Simulation summary

Within optB86b-vdW, the SrSnS₂(010) surface in P2₁/m (10.4 Å thick film) is found to have a theoretical band gap of 0.59 eV.
Mo₃PbO₈ in Immm was studied in r2SCAN, where its theoretical band gap equals 0.00 eV.
Within LDA, the (010) surface of Mg3S2Se in Cc (12.2 Å film) is found to have a theoretical band gap of 2.82 eV.
the TaPd₂(001) surface in I4/mmm (16.7 Å thick film) was studied in r2SCAN+SOC, where its theoretical band gap equals 0.00 eV.
YZr₅Zn₆ in Immm was studied in WC, where its theoretical band gap equals 0.00 eV.
the Ga₂Al₂BAs₅(112̄0) surface in R3m (7.8 Å thick film) was studied in HISS, where its theoretical band gap equals 1.84 eV.
A thin (100)-oriented layer of PdAu₄Ag₃ (~10 Å slab cut parallel to the {110} planes of the tetragonal parent structure) was studied in optPBE-vdW, where its theoretical band gap equals 0.00 eV.
Within HSE06, Mg₂Co₃O₈ in C2/m is found to have a theoretical band gap of 1.37 eV.
Within HSE06, Pb₈Se₃Te₄S in Pm is found to have a theoretical band gap of 0.94 eV.
the Sc₃Pd₂Ni(101̄0) surface in P3̄m1 (7.9 Å thick film) was studied in HSE06, where its theoretical band gap equals 0.00 eV.
Within N12-SX, the Cu₂SnS₂Se(110) surface in Cmc2₁ (17.3 Å thick film) is found to have a theoretical band gap of 0.62 eV.
When bulk HfO2 (phase not stated) is measured, the band gap is 5.6 eV. Within HSE06, the tetragonal hafnium dioxide(101) surface (8.8 Å thick film) is found to have a theoretical band gap of 5.96 eV.
the Sn₆SSe₅(010) surface in C2/m (12.6 Å thick film) was studied in HSE06, where its theoretical band gap equals 1.09 eV.
A thin (100)-oriented layer of Rh₆CoPt₂ (thickness: approx. 11 Å, indexing: ordered cell, substitution: Cu for outermost Rh) was studied in HSE06, where its theoretical band gap equals 0.00 eV.
A thin (100)-oriented layer of ZrTiAg (roughly 9 angstroms thick) was studied in HSE06, where its theoretical band gap equals 0.00 eV.
Within r2SCAN+D3(BJ)-ATM, the Ca₂Ge₃O₈(110) surface in C2/m (10.3 Å thick film) is found to have a theoretical band gap of 3.76 eV.